| crystal | symmetry | theory | remark | ΔE relative to the P$\bar{3}$m1 configuration [meV/atom] |
|---|---|---|---|---|
| monoclinic Pt$_{3}$SnTe$_{8}$ | P2/m | LDA | doubtful: it includes the strain energy of another functional's geometry | 8.149 |